1. triclinic RhPS₄ (#2): r2SCAN+rVV10 average volume of rhodium atoms by Bader partitioning 14.9 Å^3, average volume of phosphorus atoms by Bader partitioning 10.6 Å^3, average volume of sulfur atoms by Bader partitioning 25.8 Å^3
2. monoclinic Sr₄Nb₅O₁₅ (#12): r2SCAN average volume of strontium atoms by Bader partitioning 16.2 Å^3, average volume of niobium atoms by Bader partitioning 9.4 Å^3, average volume of oxygen atoms by Bader partitioning 13.7 Å^3
3. BaNiUS3 (Cmcm): r2SCAN average volume of barium atoms by Bader partitioning 25.9 Å^3, average volume of nickel atoms by Bader partitioning 13.3 Å^3, average volume of uranium atoms by Bader partitioning 19.5 Å^3, average volume of sulfur atoms by Bader partitioning 26.0 Å^3
4. orthorhombic LaAuO₃ (#57): r2SCAN average volume of lanthanum atoms by Bader partitioning 17.9 Å^3, average volume of gold atoms by Bader partitioning 19.0 Å^3, average volume of oxygen atoms by Bader partitioning 12.9 Å^3
5. monoclinic K₂Tl(CO₃)₂ (#12): r2SCAN average volume of potassium atoms by Bader partitioning 18.7 Å^3, average volume of thallium atoms by Bader partitioning 22.3 Å^3, average volume of carbon atoms by Bader partitioning 3.4 Å^3, average volume of oxygen atoms by Bader partitioning 15.7 Å^3
6. tetragonal Sc₃MgAl₁₂ (#123): r2SCAN average volume of scandium atoms by Bader partitioning 11.5 Å^3, average volume of magnesium atoms by Bader partitioning 5.7 Å^3, average volume of aluminum atoms by Bader partitioning 19.5 Å^3
7. monoclinic Na₂PtH₈ (#12): r2SCAN average volume of sodium atoms by Bader partitioning 10.1 Å^3, average volume of platinum atoms by Bader partitioning 22.8 Å^3, average volume of hydrogen atoms by Bader partitioning 8.3 Å^3
8. monoclinic Mg₂ZnTe₃ (#9): r2SCAN+rVV10 average volume of magnesium atoms by Bader partitioning 7.6 Å^3, average volume of zinc atoms by Bader partitioning 17.1 Å^3, average volume of tellurium atoms by Bader partitioning 52.4 Å^3
9. monoclinic C₁₀H₁₁ClO₄S (#4): r2SCAN+rVV10 average volume of carbon atoms by Bader partitioning 9.8 Å^3, average volume of hydrogen atoms by Bader partitioning 6.1 Å^3, average volume of oxygen atoms by Bader partitioning 16.0 Å^3, average volume of sulfur atoms by Bader partitioning 5.5 Å^3, average volume of chlorine atoms by Bader partitioning 29.2 Å^3
10. trigonal SrCaMg₂In₂ (#164): r2SCAN average volume of strontium atoms by Bader partitioning 23.2 Å^3, average volume of calcium atoms by Bader partitioning 15.7 Å^3, average volume of magnesium atoms by Bader partitioning 12.3 Å^3, average volume of indium atoms by Bader partitioning 55.6 Å^3
11. orthorhombic ordered Ba₁.₅Ca₀.₅Ge (#72): r2SCAN average volume of barium atoms by Bader partitioning 34.3 Å^3, average volume of calcium atoms by Bader partitioning 16.5 Å^3, average volume of germanium atoms by Bader partitioning 54.1 Å^3
12. monoclinic BaReN₃ (#15): r2SCAN average volume of barium atoms by Bader partitioning 25.2 Å^3, average volume of rhenium atoms by Bader partitioning 13.8 Å^3, average volume of nitrogen atoms by Bader partitioning 18.4 Å^3
13. Y2Ag2Al3 (Cmcm): r2SCAN average volume of yttrium atoms by Bader partitioning 17.3 Å^3, average volume of silver atoms by Bader partitioning 25.9 Å^3, average volume of aluminum atoms by Bader partitioning 20.7 Å^3
14. monoclinic silver antimony diselenide (#8): r2SCAN+rVV10 average volume of silver atoms by Bader partitioning 20.6 Å^3, average volume of antimony atoms by Bader partitioning 23.2 Å^3, average volume of selenium atoms by Bader partitioning 26.9 Å^3
15. orthorhombic ScIrAl (#62): r2SCAN average volume of scandium atoms by Bader partitioning 10.7 Å^3, average volume of iridium atoms by Bader partitioning 33.1 Å^3, average volume of aluminum atoms by Bader partitioning 7.3 Å^3
16. Zn2Ga (Fd-3m): r2SCAN average volume of zinc atoms by Bader partitioning 14.7 Å^3, average volume of gallium atoms by Bader partitioning 18.7 Å^3